Calculated properties

Compound; Symmetry; Theory; DOS within ~0.2 eV of EF [states/eV per atom]
orthorhombic La3YSb4; Cmmm; vdW-DF2; 0.085
W6RhNi; Pm-3; r2SCAN; 1.084